Simulation summary

cubic Ag3YBr6 (space group Fm-3m); MACE-MPA-0 (machine-learned potential); formation energy: -0.7 eV per atom
InGa2AlO6 (space group R3), R3 order with 23% unlike pairs; DFT-PBEsol; formation energy: -2.1 eV per atom
L10 AgSbTe2; DFT-r2SCAN; formation energy: 0.0 eV per atom; vs experiment: AgSbTe2 (Fm-3m): formation enthalpy -44.5 kJ/mol (298 K, EMF)
cubic MgTaO3 (space group Pm-3m); DFT-PBEsol; formation energy: -2.3 eV per atom
GeTaCSn (space group Pmm2); DFT-PBE; formation energy: 0.6 eV per atom
tetragonal Y2Ga3N5 (space group I4/mmm); PET-OMat-S (machine-learned potential); formation energy: -0.6 eV per atom
Na3LiAl4O8 (space group C2); DFT-r2SCAN (remark: doubtful: it includes the strain energy of another functional's geometry); formation energy: -2.9 eV per atom
FeSi-type RuGe; PET-OMat-S (machine-learned potential); formation energy: -0.2 eV per atom
SiZr2TiO8 (space group Pmm2); MACE-MPA-0 (machine-learned potential); formation energy: -3.0 eV per atom
cubic Li2AgBi (space group Pm-3m); DFT (LDA); formation energy: -0.3 eV per atom
trigonal ZrSn3S2Se6 (space group P3m1); PET-MAD-S 1.6 (machine-learned potential) (remark: doubtful: it includes the strain energy of another functional's geometry); formation energy: -0.7 eV per atom
tetragonal YSc2InN4 (space group I-4m2); PET-OMat-S+D3(BJ) (machine-learned potential); formation energy: -1.5 eV per atom
KAuZrS3 (space group Cmcm); PET-OMAD-S+D3(BJ) (machine-learned potential); formation energy: -1.3 eV per atom
TiSnSe4 (space group P2/m); PBE+D3(BJ); formation energy: -0.7 eV per atom
rhombohedral ordered NiGe0.25Si0.75 (space group R3); TPSS (remark: doubtful: it includes the strain energy of another functional's geometry); formation energy: -0.4 eV per atom
Ta3NbO10 (space group Pm); r²SCAN+D3(BJ); formation energy: -3.0 eV per atom
orthorhombic TiHf2ZrSi4 (space group Pmmm); DFT-PBEsol; formation energy: -0.6 eV per atom
TaNbC2 (space group Fd-3m); DFT-r2SCAN (remark: doubtful: it includes the strain energy of another functional's geometry); formation energy: -0.7 eV per atom
trigonal Ga4N3Sb (space group P3m1); DFT-r2SCAN; formation energy: -0.4 eV per atom
BaSnO2 (space group Cmc21); DFT (LDA); formation energy: -2.2 eV per atom
monoclinic In5AlP2As4 (space group Pm); vdW-DF2 (remark: doubtful: it includes the strain energy of another functional's geometry); formation energy: -0.3 eV per atom
monoclinic HfWNb2N4 (space group P2/m); DFT-r2SCAN (remark: doubtful: it includes the strain energy of another functional's geometry); formation energy: -1.0 eV per atom
Os6Al2C (space group P4/mmm); DFT-PBEsol; formation energy: 0.3 eV per atom
orthorhombic In2O3 (space group Pnma); rSCAN (remark: doubtful: it includes the strain energy of another functional's geometry); formation energy: -1.7 eV per atom; vs experiment: In2O3 (Ia-3): formation enthalpy -925.27 kJ/mol, or -1.918 eV/atom (298 K)
cubic ordered GaAs0.25Sb0.75 (space group P-43m); PBE+D3(BJ); formation energy: -0.1 eV per atom
tetragonal YScN2 (space group P4/mmm); WC; formation energy: -2.1 eV per atom
LiMn2InTe4 (space group I-42m); DFT-PBE; formation energy: -0.4 eV per atom
tetragonal HgMgSeTe (space group P4/mmm); DFT-PBEsol; formation energy: -0.5 eV per atom
C15 CaPd2; vdW-DF-cx; formation energy: -0.7 eV per atom
cubic ordered Ba0.75Ca0.25 (space group Fm-3m); DFT-PBEsol; formation energy: 0.0 eV per atom
orthorhombic Ag5CuSn2 (space group Pmm2); revTPSS (remark: doubtful: it includes the strain energy of another functional's geometry); formation energy: 0.0 eV per atom
trigonal ZrReS3Te (space group P3m1); SCAN (remark: doubtful: it includes the strain energy of another functional's geometry); formation energy: -0.6 eV per atom